Simulation summary

Q: What does rev-vdW-DF2 give for monoclinic ruthenium tetraoxide (RuO4) (C2/c) (-1% (001) biaxial strain)?
A: The strain energy is 0.508 meV/atom and the mean in-plane normal stress in the tension-positive convention is -0.317 GPa.

Q: What does PET-OMAD-S+D3(BJ) (machine-learned potential) give for monoclinic Al2Se3S2 (Cm) (uniaxial strain ∥ [010]: -1%)?
A: The strain energy is 0.743 meV/atom and the σ (uniaxial, tension positive) is -1.166 GPa.

Q: What does MACE-MPA-0 (machine-learned potential) give for CaMn2P2 (I4/mmm) (-1% biaxial strain in the (001) plane)?
A: The strain energy is 2.112 meV/atom and the mean in-plane normal stress in the tension-positive convention is -2.283 GPa.

Task: estimate the optB88-vdW result for trigonal CaCsSbCl6 (P312) (+1% biaxial (0001) strain at constant perpendicular cell length).
Answer: strain energy 0.915 meV/atom and mean in-plane normal stress in the tension-positive convention 0.467 GPa

Q: What does SG4 give for tetragonal Al2Ru (I4/mmm) (+1.5% (100) biaxial strain)?
A: The strain energy is 6.060 meV/atom and the mean in-plane normal stress in the tension-positive convention is 4.703 GPa.

Task: estimate the PET-OMAD-S (machine-learned potential) result for orthorhombic Sr3BaO8 (Fmmm) (uniaxial strain ∥ [001]: -3%).
Answer: strain energy 8.689 meV/atom and σ (uniaxial, tension positive) -6.202 GPa

Task: estimate the GGA-PBEsol result for trigonal GeSi5 (P3m1) (uniaxial strain ∥ [11-20]: -2.4%).
Answer: strain energy 6.196 meV/atom and σ (uniaxial, tension positive) -3.802 GPa

Q: What does PET-OMat-S (machine-learned potential) give for cubic SnMn3 (Fm-3m) (-4.5% axial strain along [001] at fixed cross-section) (remark: not the ground state)?
A: The strain energy is 15.79 meV/atom and the σ (uniaxial, tension positive) is -8.882 GPa.

Task: estimate the PET-OMat-S (machine-learned potential) result for orthorhombic disodium selenate (Na2SeO4) (Cmcm) (uniaxial strain ∥ [010]: -0.75%).
Answer: strain energy 0.153 meV/atom and σ (uniaxial, tension positive) -0.461 GPa

Task: estimate the GFN1-xTB (tight binding) result for monoclinic MoW2ZrSe3S5 (Pm) (uniaxial strain ∥ [100]: +1%) (remark: doubtful: it relaxed to a cell whose proportions differ from the given one's by over 8%).
Answer: strain energy 0.621 meV/atom and σ (uniaxial, tension positive) 1.146 GPa

Q: What does GGA-PBEsol give for SrNb2O6 (P-31m) (-1.6% biaxial strain in the (0001) plane)?
A: The strain energy is 7.190 meV/atom and the mean in-plane normal stress in the tension-positive convention is -4.923 GPa.

Task: estimate the r2SCAN+D3(BJ) result for monoclinic BiSc2SbSe6 (Cm) (+1.5% [001]/[010] shear strain).
Answer: strain energy 0.588 meV/atom and τ 0.485 GPa